First-principles data

Within r2SCAN, an aluminum dopant on a nickel site (AlNi) in NiHfP2 (space group P4/nmm) (sublattice concentration 1/8) is found to have a density of states N(E) averaged over approximately EF ± 0.4 eV of 0.297 states/eV per atom.